crystal, symmetry, system, theory, result
Sn3As2Te6, P-3, -, r2SCAN+rVV10, nearest neighbours (As–Te) 2.66 Å; nearest neighbours (Sn–Te) 3.12 Å
CsYCoS3, Cmcm, -, r2SCAN+rVV10, formation energy -1.62 eV per atom
CsLiSiP2, C2/m, -, r2SCAN+rVV10 shifted to the HSE06 gap, calculated onset above band gap 0.31 eV; onset of direct absorption at 10 per μm 2.91 eV; direct absorption at 589 nm 0.83 per μm; efficiency of an ideal solar cell 0.5 μm thick by direct absorption 20.3 %
Sr2NiAuAs2, P-6m2, -, r2SCAN, absorption of a small sphere in water (400 to 700 nm) 17 μm²/μm³; absorption of a small sphere in water (700 to 1350 nm) 8.6 μm²/μm³
MgMnIr2, P4/mmm, -, r2SCAN, "electrons per atom (filled shells, Mn 3d) 5.5; band centre from the Fermi level (filled shells, Mn 3d) -2.87 eV; electrons per atom (filled shells, Ir 5d) 8.3; band centre from the Fermi level (filled shells, Ir 5d) -2.81 eV"
Ti12CuIn3, P4/mmm, -, r2SCAN, site moments (Cu) -0.10 μB
Sr2Pd5Ga4, Fmmm, -, r2SCAN, unscreened plasma energy of free electrons 3.46 eV; least unscreened plasma energy over polarisations 2.66 eV; lowest plasmon 12.15 eV; plasmonic quality −ε1/ε2 at 633 nm 0.63; sunlight absorbed by an opaque piece 38 %; daylight through a 10 nm film 41 %
GdAgSi, P-62m, -, r2SCAN, calculated band gap 0.00 eV
CsRb3Ag2Bi2, Pm, -, r2SCAN shifted to the HSE06 gap + spin-orbit coupling, refractive index at long wavelengths 2.80; electronic permittivity 7.82; refractive index at 589 nm 3.88; birefringence at long wavelengths 0.506; birefringence at 589 nm 1.582; onset of direct absorption at 1 per μm 1.45 eV
Zn2SnSb2, I4cm, recoil-free γ-ray resonance absorption by antimony-121, r2SCAN+rVV10, isomer shift against InSb (Sb) -0.01 mm/s; quadrupole coupling (Sb) -2.85 mm/s; field gradient Vzz (Sb) 6.49 ×10²¹ V/m²; field gradient's asymmetry (Sb) 0.77
ScPdPtSn, F-43m, -, r2SCAN, "electrons per atom (filled shells, Sc 3d) 1.8; band centre from the Fermi level (filled shells, Sc 3d) -2.89 eV; electrons per atom (filled shells, Pd 4d) 9.4; band centre from the Fermi level (filled shells, Pd 4d) -3.42 eV; electrons per atom (filled shells, Pt 5d) 9.1; band centre from the Fermi level (filled shells, Pt 5d) -3.75 eV"
Ti2Nb, Pmmn, -, r2SCAN, volume 17.6 Å³ per atom
V6Ru5Ir, P2/m, recoil-free γ-ray resonance absorption by ruthenium-99, r2SCAN, mean isomer shift against Ru metal 0.08 mm/s
BaYPt2, P4/mmm, -, r2SCAN, elastic constant (C11) 119 GPa; elastic constant (C12) 51.0 GPa; elastic constant (C13) 45.2 GPa; elastic constant (C33) 139 GPa; elastic constant (C44) 19.5 GPa; elastic constant (C66) 27.3 GPa
Sc12Co6Te, Im-3, -, r2SCAN, bulk modulus 77 GPa
Y4Pd2Cu, R-3m, -, r2SCAN, field gradient Vzz (Pd) -0.35 ×10²¹ V/m²; field gradient's asymmetry (Pd) 0.00; quadrupole coupling size (Pd) 5.66 MHz; highest NQR line (Pd) 1.70 MHz; field gradient Vzz (Cu) 0.38 ×10²¹ V/m²; field gradient's asymmetry (Cu) 0.00
Y6Zn5Sn, Cmmm, -, r2SCAN, plasma frequency 2.66 eV; rms Fermi velocity 2.73 ×10⁵ m/s; resistivity times mean free path 21.9 ×10⁻¹⁶ Ω m²; lowest plasma frequency 2.16 eV; highest plasma frequency 3.01 eV; resistivity times mean free path along best axis 17.5 ×10⁻¹⁶ Ω m²
Li4Mo5O17, P-1, -, HSE06, calculated band gap 4.51 eV
Ba6RhPdAu, P-31c, -, r2SCAN, plasma frequency 1.92 eV; rms Fermi velocity 3.18 ×10⁵ m/s; resistivity times mean free path 46.5 ×10⁻¹⁶ Ω m²; lowest plasma frequency 1.86 eV; highest plasma frequency 1.94 eV; resistivity times mean free path along best axis 46.3 ×10⁻¹⁶ Ω m²
CuMg2GeSe4, I-42m, -, r2SCAN+rVV10, mean Bader basin volume (Cu) 15.6 Å³; mean Bader basin volume (Mg) 6.8 Å³; mean Bader basin volume (Ge) 20.2 Å³; mean Bader basin volume (Se) 37.1 Å³
Y8CP3S3, R-3m, -, r2SCAN, mean Bader charge (Y) 1.69 e; mean Bader charge (C) -2.34 e; mean Bader charge (P) -2.06 e; mean Bader charge (S) -1.64 e
ScNiIn, P-62m, -, r2SCAN, interband ε2 (0.5 eV) 33; interband ε2 (0.75 eV) 33; interband ε2 (1 eV) 31; interband ε2 (1.25 eV) 24; interband ε2 (1.5 eV) 24; interband ε2 (2 eV) 25
Ba2SeO5, I4mm, -, r2SCAN, energy above hull 28 meV/atom; cohesive energy 4.67 eV/atom; density 5.25 g/cm³
Ba2SrF8, C2/m, -, HSE06, sizes of the largest moments within atomic spheres (F) 0.57 μB
Ca2Pt3ZnGa4, P-4m2, -, r2SCAN, interband ε2 (3 eV) 6.2; interband ε2 (5 eV) 6.8
Zr2Rh3Si4, Cmce, -, r2SCAN, mean interband ε2 from 800 to 2500 nm 32
SrCaMgZn, F-43m, -, r2SCAN, volume 30.3 Å³ per atom
CaNiAg, Imma, -, r2SCAN, formation energy -0.11 eV per atom
Li5V2N5, C2/m, -, HSE06, calculated least direct gap 2.73 eV; calculated band gap with spin-orbit coupling 2.34 eV
Ba3Mg4Si4, Immm, -, r2SCAN, colour CIELAB (L*) 78; colour CIELAB (a*) -2; colour CIELAB (b*) -2; colour CIELAB (C*) 3
Mg2Rh2Ga, P4/mbm, -, r2SCAN, mean Bader charge (Mg) 1.57 e; mean Bader charge (Rh) -1.63 e; mean Bader charge (Ga) 0.12 e
Ba2SrTe3, Immm, -, r2SCAN, r2SCAN gap without the coupling 1.99 eV